Q: What does r2SCAN+rVV10 give for a surface O atom (bonded to 3 Zn; accepting an H bond from O; 1.6 Å below the surface's top heavy atom; one of 4 alike) of hydroxylated wurtzite ZnO(10-10), with 3.0 terminal OH, 3.0 bridging OH and 3.0 H2O per nm²?
A: The shortest bond length O-Zn is 1.91 Å, the longest bond length O-Zn is 1.93 Å and the hydrogen-bond length from H to its acceptor (accepted from O) is 1.68 Å.

Task: estimate the r2SCAN+rVV10 result for a surface O atom (bonded to 2 Zn, and to Al of the adsorbate; 0.1 Å below the adsorbate-free surface's top heavy atom) beside the adsorbed product of the step O-AlMeCl* + H2O → O-AlCl(OH)* + CH4 (earlier: AlMe2Cl monomer binds at O-H and loses Me as CH4) on amorphous InGaZnO4 with a surface OH density of 6.9 nm⁻² (surface coverage 0.86 nm⁻²) (remark: one small patch, and a learned potential made the glass; the surface is metastable, as it has a lower form; the product may have lower forms).
Answer: shortest bond length O-Zn 1.90 Å, longest bond length O-Zn 1.97 Å and bond length O-Al (to the adsorbate) 1.72 Å